Calculated properties

r2SCAN ΔSCF gives an O atom (neighbours Ga at 1.83 Å (which has 4 O), Zn at 1.88 Å (4 O), In at 2.26 Å (5 O); 3.76 Å from the defect) at an O vacancy holding two H (charge 0; as two H on metals; the missing O was bonded to 1 In and 3 Zn; nearest metals Zn at 1.8 Å, In at 1.9 Å, Zn at 2.0 Å, Zn at 3.2 Å and Zn at 3.2 Å) in amorphous InGaZnO4 of low density (4.75 g/cm³) (remark: not checked against measurements; a learned potential made the glass; includes a lasting rearrangement of the glass) a XPS chemical shift ΔEb of the O 1s level relative to its mean in the defect-free film of -0.86 eV.